compound, space group, case, theory, result, measured
ScLaInAlO6, R3, -, LDA, density 6.153 g/cm³; mean distance to the nearest neighbour 1.987 Å; lattice constant a 5.363 Å; lattice constant c 13.71 Å; mean distance from the In site to its 6 nearest neighbours 2.212 Å, -
CuSn₃O₄, P4mm, -, PBE+D3(BJ), density 6.132 g/cm³; mean distance to the nearest neighbour 2.135 Å; lattice constant a 3.845 Å; lattice constant c 8.862 Å; mean distance from the Cu site to its 4 nearest neighbours 1.955 Å, -
Ta₃CaSr₂O₉, Cmmm, -, LDA, density 7.907 g/cm³; mean distance to the nearest neighbour 2.153 Å; lattice constant a 5.641 Å; lattice constant b 16.90 Å; lattice constant c 3.974 Å; mean distance from the Ta site to its 6 nearest neighbours 1.991 Å, -
WLaSb₃, Pbcm, -, PBE, density 8.720 g/cm³; mean distance to the nearest neighbour 2.919 Å; lattice constant a 13.46 Å; lattice constant b 6.481 Å; lattice constant c 6.008 Å; mean distance from the W site to its 8 nearest neighbours 2.853 Å, -
H2TaNbO6, C2/c, -, PBE, density 4.747 g/cm³; mean distance to the nearest neighbour 1.508 Å; lattice constant a 5.544 Å; lattice constant b 9.500 Å; lattice constant c 9.912 Å; β of the conventional cell 94.68 °, -
SrCaF₂I₂, R3̄m, -, PBEsol, density 4.167 g/cm³; mean distance to the nearest neighbour 2.773 Å; lattice constant a 4.094 Å; lattice constant c 34.55 Å; mean distance from the Ca site to its 6 nearest neighbours 3.042 Å, -
RbCl, Pm-3m, +2.4% uniaxial strain along [110], PBEsol, density 3.379 g/cm³; mean distance to the nearest neighbour 3.340 Å; shortest distance from Cl to its first shell of neighbours 3.340 Å; longest distance from Cl to its first shell of neighbours 3.420 Å; mean transverse strain -0.624 %, "unstrained RbCl (halite type, Fm-3m): density 2.8 g/cm³"
FePd₃, R3̄m, -, PBEsol, density 11.14 g/cm³; mean distance to the nearest neighbour 2.620 Å; lattice constant a 2.720 Å; lattice constant c 26.18 Å; mean distance from the Pd site to its 12 nearest neighbours 2.722 Å, -